At the rev-vdW-DF2//r2SCAN+rVV10 level, H2S on chlorine-terminated monoclinic HfO2(-111) with terminal and bridging Cl densities of 2.3 and 6.9 per nm² (molecular adsorption, coverage 0.76 nm⁻²) (remark: not checked against measurements) shows an energy of adsorption, negative when adsorption is favorable of -0.23 eV. At the r2SCAN+rVV10 level, one Re atom on free-standing pristine monolayer 1T-PtSe2 (at the transition state for passing through) shows a magnitude of z relative to the sheet midplane of 0.07 angstrom, a Bader charge on the Re atom of 0.97 e, a site-projected moment of Re (Hirshfeld scheme) of 0.81 Bohr magnetons, a spin moment of the whole cell (N↑ − N↓) of 1 Bohr magnetons, a closest Re–Se distance of 2.35 angstrom and a closest Re–Pt distance of 2.47 angstrom. At the r2SCAN+rVV10 level, a surface O atom (bonded to H, and to Si of the adsorbate; 1.8 Å above the adsorbate-free surface's top heavy atom) beside reacted SiH3Cl (split into ClSi (on Ir and O), 2 × H (on Ir) and OH (with O from the slab, with no bond to the surface)) on (2×2)-O_fcc/Ir(111) at θ_O = 0.25 (adsorbed at an areal density of 0.98/nm²) (remark: other products may be lower) shows an O–H bond length of 0.97 angstrom and an interatomic distance of the O-Si bond (substrate to adsorbate) of 1.63 angstrom. At the r2SCAN ΔSCF level, an O atom (neighbours Ga at 1.83 Å (which has 4 O), In at 2.05 Å (5 O), In at 2.19 Å (6 O); 2.9 Å from the defect) at an O vacancy (charge 0; the missing O was bonded to 3 In; nearest metals In at 1.7 Å, In at 1.9 Å, In at 2.6 Å, Ga at 3.4 Å and Ga at 3.5 Å) in non-crystalline In-Ga oxide of metal composition In:Ga = 1:1 (remark: not checked against measurements; a learned potential made the glass) shows an O 1s core-level shift (CLS) from the mean O binding energy in the pristine film of -0.21 eV.